Simulation summary

Formula & Symmetry & Case & Theory & N(E) within ~0.2 eV of E$_{F}$ [states/eV per atom] & Strain energy [meV per atom] & Stress along the uniaxial loading direction (positive for tension) [GPa] \\
\hline
hexagonal MoN & P6$_{3}$/mmc & +0.75% strain applied along the [0001] axis & MS2 & 0.351 & 1.128 & 5.048 \\